Computed values

DFT (r2SCAN) gives La2NCl3 [Ibam, #72] an electrons per atom (filled shells, La 5d) of 1.4, a band centre from the valence band top (filled shells, La 5d) of -2.04 eV, an electrons per atom (filled shells, La 4f) of 0.2, a band centre from the valence band top (filled shells, La 4f) of -0.99 eV, an electrons per atom (filled shells, N 2p) of 3.8 and a band centre from the valence band top (filled shells, N 2p) of -0.45 eV. r2SCAN+U predicts that Ba2LaMoO6 [C2/m] has an electrons per atom (filled shells, Ba 5p) of 5.9, a band centre from the valence band top (filled shells, Ba 5p) of -12.36 eV, an electrons per atom (filled shells, La 5d) of 1.2, a band centre from the valence band top (filled shells, La 5d) of -3.65 eV, an electrons per atom (filled shells, La 4f) of 0.3 and a band centre from the valence band top (filled shells, La 4f) of -2.73 eV. r2SCAN+U gives RbNaUBr6 [P-31c] an electrons per atom (filled shells, Rb 4p) of 6.0, a band centre from the valence band top (filled shells, Rb 4p) of -9.69 eV, an electrons per atom (filled shells, U 6d) of 2.2, an electrons per atom (filled shells, U 5f) of 2.8, a band centre from the valence band top (filled shells, U 5f) of -0.64 eV and an electrons per atom (filled shells, Br 4p) of 5.4. DFT (r2SCAN) predicts that GaNbTa6 [Pm-3, #200] has an electrons per atom (filled shells, Ta 5d) of 4.0, a band centre from the Fermi level (filled shells, Ta 5d) of -1.90 eV, an electrons per atom (filled shells, Nb 4d) of 4.2, a band centre from the Fermi level (filled shells, Nb 4d) of -1.99 eV, an electrons per atom (filled shells, Ga 4s) of 1.1 and a band centre from the Fermi level (filled shells, Ga 4s) of -7.21 eV. r2SCAN+rVV10 predicts that PbC12N4H10Br2 [P-1, #2] has an electrons per atom (filled shells, Pb 6s) of 2.0, a band centre from the valence band top (filled shells, Pb 6s) of -6.07 eV, an electrons per atom (filled shells, Pb 6p) of 1.1, a band centre from the valence band top (filled shells, Pb 6p) of -2.49 eV, an electrons per atom (filled shells, C 2p) of 2.7 and a band centre from the valence band top (filled shells, C 2p) of -5.50 eV. DFT (r2SCAN) predicts that PtCo [Pmma, #51] has an electrons per atom (filled shells, Co 3d) of 7.6, a band centre from the Fermi level (filled shells, Co 3d) of -3.01 eV, an electrons per atom (filled shells, Pt 5d) of 9.0 and a band centre from the Fermi level (filled shells, Pt 5d) of -3.87 eV. DFT (r2SCAN) gives SnLa2S5 [Pbam, #55] an electrons per atom (filled shells, La 5d) of 1.7, an electrons per atom (filled shells, La 4f) of 0.2, a band centre from the valence band top (filled shells, La 4f) of -2.00 eV, an electrons per atom (filled shells, Sn 5s) of 1.2, a band centre from the valence band top (filled shells, Sn 5s) of -8.11 eV and an electrons per atom (filled shells, Sn 5p) of 1.9. DFT (r2SCAN) gives In6AgCa [Cmmm, #65] an electrons per atom (filled shells, Ag 4d) of 9.8, a band centre from the Fermi level (filled shells, Ag 4d) of -4.98 eV, an electrons per atom (filled shells, In 5s) of 1.3, a band centre from the Fermi level (filled shells, In 5s) of -4.96 eV, an electrons per atom (filled shells, In 5p) of 2.0 and a band centre from the Fermi level (filled shells, In 5p) of -3.12 eV.